First-principles data

ordered InSe₀.₅S₀.₅ (space group P6̄m2, hexagonal), biaxially strained by +1.6% in the (0001) plane, cell otherwise fixed
functional: HSE06@PBE
calculated band gap: 0.9 eV

BiSb3Se6, sheet
functional: HSE06@PBE
calculated band gap: 1.1 eV

cubic perovskite cesium calcium fluoride, -2% (001) biaxial strain
functional: DFT-LDA
calculated smallest direct gap: 7.127 eV

ordered ZrS₀.₅Se₁.₅ (space group P3̄m1, trigonal), P3̄m1 ordered phase, 25% dissimilar pairs
functional: DFT-LDA
remark: doubtful: it includes the strain energy of another functional's geometry
energy relative to the P3m1 order: 0.103 meV/atom